Crystal & Symmetry & System & Functional & Remark & Result \\
\hline
tetragonal Zr$_4$NbGa$_3$(101) & #140 & thickness t = 11.7 Å & DFT-PBEsol & - & average DOS within approximately ±0.2 eV of the Fermi level 1.079 states/eV per atom \\
Ti2TaZn & P4/mmm & - & DFT-r2SCAN & - & average DOS within approximately ±0.2 eV of the Fermi level 1.262 states/eV per atom; Fermi-surface average of v$_F$ 2.876 10⁵ m/s \\
AlCu & - & (010) slab, film thickness ~8 Å, plane indexed on the ordered lattice, Ti replacing the outermost Al atoms & optB86b-vdW & - & average DOS within approximately ±0.2 eV of the Fermi level 0.910 states/eV per atom \\
Nb$_2$W & - & (001) slab, t ≈ 10 Å, outermost Nb atoms replaced with Mo & vdW-DF & - & average DOS within approximately ±0.2 eV of the Fermi level 1.489 states/eV per atom \\
FeRhCoGa & F-43m & (110) surface, 8.2 Å film & HISS & doubtful: the cells may be in different spin or electronic states, so their differences needn't come from the stated change & average DOS within approximately ±0.2 eV of the Fermi level 0.259 states/eV per atom; spin polarization ratio near the Fermi energy 19.71 %; maximum spin magnetic moment on a single atom 3.493 μ_B \\
CaPt3P & I4mm & (100) surface, 8.0 Å film & HSEsol+SOC & - & average DOS within approximately ±0.2 eV of the Fermi level 0.316 states/eV per atom \\
HfNbPd & P4/nmm & (100) surface, 6.8 Å film & r2SCAN+D3(BJ)-ATM+SOC & - & average DOS within approximately ±0.2 eV of the Fermi level 0.957 states/eV per atom \\
orthorhombic TiPdAu$_2$(001) & #59 & thickness t = 9.9 Å & rev-vdW-DF2 & - & average DOS within approximately ±0.2 eV of the Fermi level 0.872 states/eV per atom \\